Tl₂CdGeTe₄ (I4̄2m) by r2SCAN+rVV10 shifted to the HSE06 gap => refractive index in the long-wavelength limit 3.44, electronic contribution to the dielectric constant 11.8, refractive index at 589 nm 4.06, birefringence in the long-wavelength limit 0.102, birefringence Δn at 589 nm 0.847, photon energy at which the direct absorption coefficient reaches 1 μm⁻¹ 1.27 eV
C₈H₇Co₂O₆P (Cc) by r2SCAN+rVV10 shifted to the HSE06 gap => refractive index in the long-wavelength limit 1.75, electronic contribution to the dielectric constant 3.06, refractive index at 589 nm 1.78, birefringence in the long-wavelength limit 0.105, birefringence Δn at 589 nm 0.112, Abbe's number 36
CaCuScTe₃ (P2₁/m) by r2SCAN+rVV10 shifted to the HSE06 gap => refractive index in the long-wavelength limit 3.05, electronic contribution to the dielectric constant 9.32, refractive index at 589 nm 3.82, birefringence in the long-wavelength limit 0.194, birefringence Δn at 589 nm 0.856, photon energy at which the direct absorption coefficient reaches 1 μm⁻¹ 1.44 eV
NaPdH₂F₈ (P1̄) by r2SCAN+rVV10 shifted to the HSE06 gap => refractive index in the long-wavelength limit 2.07, electronic contribution to the dielectric constant 4.29, birefringence in the long-wavelength limit 0.667, birefringence Δn at 589 nm 1.425, photon energy at which the direct absorption coefficient reaches 1 μm⁻¹ 1.73 eV, computed onset energy in excess of the band gap E_g 0.11 eV
C14H12N2O (P-1) by r2SCAN+rVV10 shifted to the HSE06 gap => refractive index in the long-wavelength limit 1.81, electronic contribution to the dielectric constant 3.28, refractive index at 589 nm 1.88, birefringence in the long-wavelength limit 0.366, birefringence Δn at 589 nm 0.452, Abbe's number 13
SrY₂H₈ (Immm) by r2SCAN shifted to the HSE06 gap => refractive index in the long-wavelength limit 2.53, electronic contribution to the dielectric constant 6.42, refractive index at 589 nm 2.86, birefringence in the long-wavelength limit 0.205, birefringence Δn at 589 nm 0.460, photon energy at which the direct absorption coefficient reaches 1 μm⁻¹ 2.36 eV
C₁₄H₁₀MnN₆Ni (C2/m) by r2SCAN+rVV10 shifted to the HSE06 gap => refractive index in the long-wavelength limit 1.74, electronic contribution to the dielectric constant 3.02, refractive index at 589 nm 1.78, birefringence in the long-wavelength limit 0.179, birefringence Δn at 589 nm 0.189, Abbe's number 23
Na₂MnNpSe₄ (P2/m) by r2SCAN shifted to the HSE06 gap => refractive index in the long-wavelength limit 2.50, electronic contribution to the dielectric constant 6.26, refractive index at 589 nm 2.66, birefringence in the long-wavelength limit 0.303, birefringence Δn at 589 nm 0.310, photon energy at which the direct absorption coefficient reaches 1 μm⁻¹ 1.74 eV